KLiZnTe2 (C2/m) by TASK -> calculated band gap 2.99 eV